Computed values

Q: What does PBE0-D3(BJ)//ωB97X-D3(BJ) give for the gas-phase ligand exchange Ni(dmap)2 + SiH(CH3)3 → NiH(dmap) + Si(CH3)3(OCH(CH2N(CH3)2)(CH3)) (dmap: 1-dimethylamino-2-propoxide) (remark: not checked against measurements)?
A: The Δ_rH(298 K) is 60.3 kJ/mol.

Q: What does optB88-vdW//rev-vdW-DF2 give for SiH4 on the (111) face of rhodium precovered by N,N′-dimethylacetamidinate at 2.5 per nm² (1.57 nm² cell, Me-amd: N,N'-dimethylacetamidinate) (remark: the same calculation in rev-vdW-DF2 missed its lab check on clean surfaces; it may split as it lands)?
A: The ΔE_ads (negative for stable adsorption) is -0.23 eV.

Q: What does r²SCAN on HSE06 geometries give for Al-site Zn adjacent to a Cu interstitial (Zn_Al–Cu_i) in sapphire (Al2O3) (charge +1, spin 1/2, about C1 symmetry, nucleus: Zn with 6 O at 1.93 to 2.13 Å and 1 Cu at 2.18 Å, part of the defect, 2.18 Å from the atom with the most spin) (remark: the isotropic part lacks core polarization)?
A: The isotropic part of the zinc-67 hyperfine coupling is -6.83 MHz and the ⁶⁷Zn anisotropic hyperfine constant b (A∥ = a + 2b) is 0.16 MHz.

Task: estimate the harmonic transition-state theory on rev-vdW-DF2 result for the dissociation of adsorbed SiBr3Cl to adsorbed SiBr2Cl and Br on Sc/Si-terminated ScSi(010) (unit cell with c < a < b) (remark: this method missed its lab check on barriers; it probably has a faster way to split; the saddle is mainly another motion than the bond's breaking).
Answer: log10 k_f(200 °C) in s⁻¹ 12.2, log10 k_f(300 °C) in s⁻¹ 12.2, log10 k_f(400 °C) in s⁻¹ 12.2, log10 of the reverse rate constant in s⁻¹ at 300 °C, per site at unit coverages 0.0 and reactive sticking coefficient at 300 °C (log10) 0.0

Task: estimate the RPBE on r²SCAN+rVV10 geometries result for a shorted capacitor of wurtzite Al0.67Sc0.33N (0001) between Mo(110) electrodes (8 cation planes thick, ordered alloy with zigzag chains of the rarer cation, bcc Mo strained to fit the film, abrupt single-domain model, with W in place of the metal of the electrode's first plane at its top interface) (remark: not checked against measurements).
Answer: difference in electron barrier height averaged over both contacts (upward minus downward polarisation) 0.07 eV and energy difference between polarization states (up minus down) -0.25 J m⁻²

Q: What does ωB97M-V/SMD//B3LYP-D4 give for aqueous Si-N bond rupture in the Si(OSiH3)2(NH2)-NHSiH3 cluster model of Si oxynitride with H2PO4⁻ as the etching species (3 additional explicit water molecules, 1 M etchant, associative mechanism) (remark: this method missed its lab check)?
A: The reactant complex (RC) electronic energy relative to infinitely separated reactants is -43.8 kJ/mol, the electronic energy ΔE of the first intermediate (an adduct) with the separated reactants as zero is -102.5 kJ/mol, the electronic energy of the second saddle point (H transfer) relative to the separated-reactant asymptote is -46.7 kJ/mol, the E_el(INT2, adduct) − E_el(separated reactants) is -74.3 kJ/mol, the relative electronic energy of TS3 (Si-N scission, separated reactants set to zero) is -50.8 kJ/mol and the ΔE_elec of the product complex vs. separated reactants is -122.4 kJ/mol.

Q: What does RPBE//r²SCAN+rVV10 give for the etch step (*O)SiF2(CH3) + HF(g) + NH3(g) → *OH + NH3(g) + SiF3(CH3)(g) (HF breaking the last Si-O back bond, with NH3 as the proton's relay) on α-cristobalite SiO2(101) with 4.9 single silanols per nm² (1.63 nm² cell) (remark: r2SCAN+rVV10 missed its lab check on barriers; a barrierless path may exist; a higher saddle may lie on the way; a proton is already shared or passed in the adsorbed state; the saddle covers only a later part of the step)?
A: The energy barrier from the adsorbed reactants to the transition state is 0.80 eV and the overall energy barrier (largest increase from any state to a subsequent one, including desorption) is 0.80 eV.

Q: What does harmonic transition-state theory on rev-vdW-DF2 give for the reaction Ru(PhEt)(chd)* → Ru(chd)* + PhEt* on Ru(10-11) (PhEt: ethylbenzene, chd: 1,3-cyclohexadiene) (remark: this method missed its lab check on barriers; an adsorbate's ring lies on the surface, and has nearly left its metal; the path may rise further; only an estimate, as no saddle converged)?
A: The log10 of the reverse rate constant in s⁻¹ at 300 °C, per site at unit coverages is -21.8.

Q: What does PBEsol ΔSCF on r²SCAN+rVV10 geometries give for a surface Hf atom (bonded to 7 O, and to N of the adsorbate; 1.3 Å below the adsorbate-free surface's top heavy atom) beside intact adsorbed N2H4 on hydroxylated monoclinic HfO2 (001) facet with 7.6 μ-OH groups per nm² (coverage 0.95 × 10¹⁴ cm⁻²) (remark: its lab check passed, but had no case like this; less sure for a transition metal in a compound)?
A: The hafnium 4f7/2 core-electron binding energy shift (ΔCEBE) from the same level in the substrate is 0.22 eV.

Task: estimate the PBEsol result for adsorbed atomic Cl on the (100) surface of TiN (Fm-3m) (unreconstructed, with the step along [010], on the vicinal (501) surface with terraces 10.5 Å wide, one Cl per 8.4 Å of step, with Cl in the terrace's middle, bonded to 1 Ti of the terrace) (remark: not checked against measurements).
Answer: relative energy ΔE with respect to the most favorable terrace site 0.05 eV

Task: estimate the r²SCAN on r²SCAN+rVV10 geometries result for a surface Cu atom (bonded to 8 Cu, and to In of the adsorbate; level with the adsorbate-free surface's top heavy atom; one of 2 alike) beside reacted InMe3 (split into CH3In (on Cu) and 2 × CH3 (on Cu)) on bare Cu(100) (coverage 0.99 per nm²) (remark: other products may be lower).
Answer: Bader atomic charge q(Cu) in the electronic ground state -0.09 e, atoms-in-molecules (AIM) charge on Cu with the core vacancy present and its charge counted 0.38 e and range of initial-state Cu 2p3/2 core-level shifts among like atoms (max − min) 0.13 eV

Task: estimate the r2SCAN result for a Zn atom (bonded to 4 O; 3.98 Å from the defect) at interstitial H (charge -1; as a hydroxyl; nearest metals Zn at 2.4 Å, Zn at 2.4 Å, Zn at 2.4 Å, Ga at 2.6 Å and In at 2.7 Å) in amorphous In-Ga-Zn oxide (In:Ga:Zn = 5:1:6) (remark: such values missed their lab check; a learned potential made the glass; it may ionize in a larger cell; metals trap two of the electrons, and in HSE06 such forms are almost never as stable as charge +1; includes a lasting rearrangement of the glass).
Answer: ⁶⁷Zn NQCC (C_Q) -17.4 MHz and quadrupole asymmetry parameter η 0.67

Task: estimate the HSE06 (partly with r²SCAN force constants) + T-matrix result for Y on Ge's site in diamond-cubic Ge (Fd-3m) (charge -1, Y relaxed off the site) (remark: not checked against measurements; from a small supercell, whose images affect the defect strongly; rough, as an atom is too loosely held to be harmonic).
Answer: first (lowest) phonon-scattering resonance frequency, from phase shifts, whether sharp or broad 1.1 THz

Task: estimate the TASK result for an O vacancy in the near-interface region of crystalline monoclinic HfO2(001) on amorphous SiO2 (0.7 Å from interface 1 in m-HfO2) (remark: one site in one model; a metastable level in HSE06; the defect moves or rebonds away from this site; the same calculation in HSE06 missed its lab check).
Answer: E(+2/+1) − E_v, m-HfO2 4.57 eV

Task: estimate the HSE06 on r²SCAN geometries result for a Ga atom (bonded to 4 O; 3.74 Å from the defect) at interstitial H (charge -1; as H on metal; nearest metals Ga at 1.6 Å, Ga at 2.5 Å, Ga at 3.0 Å, Ga at 3.2 Å and Ga at 3.3 Å) in am-Ga2O3 (remark: such values missed their lab check; a learned potential made the glass; usually not the lowest form at this charge; includes a lasting rearrangement of the glass).
Answer: ⁷¹Ga C_Q -14.2 MHz

Task: estimate the HSE06 (partly with r²SCAN force constants) + T-matrix and Boltzmann transport result for interstitial Zn in wurtzite GaN (P63mc) (neutral, 1e20 defects/cm³, averaged over directions) (remark: the same calculation in r2SCAN missed its lab check).
Answer: κ_L at 200 K 150 W/m·K, κ_L at 400 K 80.3 W/m·K and κ_L at 600 K 58.0 W/m·K